Simulation summary

* LuAgTe2 [P-421m]: HSE06 a-axis lattice constant 7.087 angstrom, unit-cell parameter c 4.601 angstrom, crystal density 7.731 g/cm3, ⟨dNN⟩ 2.907 angstrom, separation of the closest pair of atoms 2.870 angstrom [experiment: LuAgTe2 (trigonal, CuScS2 type, P3m1): density = 8.06 g/cm³ (X-ray)]